DFT results

CuCr4TiSe8 (F-43m) by r2SCAN -> E_f -0.84 eV/atom
Pd5SiBi (P4/mmm) by r2SCAN -> E_f -0.46 eV/atom
Rb3ReO5 (P3121) by r2SCAN -> E_f -1.97 eV/atom
Bi2PdO5 (Pnma) by r2SCAN -> E_f -0.91 eV/atom
NaAgHg2Cl6 (C2/c) by r2SCAN+rVV10 -> E_f -1.03 eV/atom
LaCo6As4 (P-6m2) by r2SCAN -> E_f -0.32 eV/atom
BaLaSb (I4/mmm) by r2SCAN+rVV10 -> E_f -1.09 eV/atom
K4InCl5 (C2/m) by r2SCAN+rVV10 -> E_f -2.01 eV/atom
Hf2MoMn3 (R-3m) by r2SCAN -> E_f -0.12 eV/atom
Y2Cu3Al9 (C2/c) by r2SCAN -> E_f -0.31 eV/atom
Ca3Pd7Cu2 (R-3m) by r2SCAN -> E_f -0.56 eV/atom
Au8In2Ga (Immm) by r2SCAN -> E_f -0.12 eV/atom
Ag5Mn2F12 (C2/m) by r2SCAN+U -> E_f -1.87 eV/atom
Ag3Sn4Te8 (C2/m) by r2SCAN+rVV10 -> E_f -0.16 eV/atom
Sc3Ru3GeP2 (P-62m) by r2SCAN -> E_f -1.16 eV/atom
Sr3RhRu2O9 (P-3m1) by r2SCAN -> E_f -1.97 eV/atom
MgCo2Ga (P4/mmm) by r2SCAN -> E_f 0.01 eV/atom
RbPtP (P-6m2) by r2SCAN+rVV10 -> E_f -0.56 eV/atom
CoCu14In (Amm2) by r2SCAN -> E_f 0.06 eV/atom
SrEuAmNbO6 (P-1) by r2SCAN -> E_f -3.19 eV/atom
Ac3MnAlS7 (P63) by r2SCAN -> E_f -2.10 eV/atom
MgPd3Sn (C2/c) by r2SCAN -> E_f -0.61 eV/atom
orthorhombic KClO4 by r2SCAN -> E_f -0.74 eV/atom [experiment: formation enthalpy -432.8 kJ/mol, or -0.7476 eV/atom (298.15 K)]
Li2CeSbS4 (Imma) by r2SCAN -> E_f -1.38 eV/atom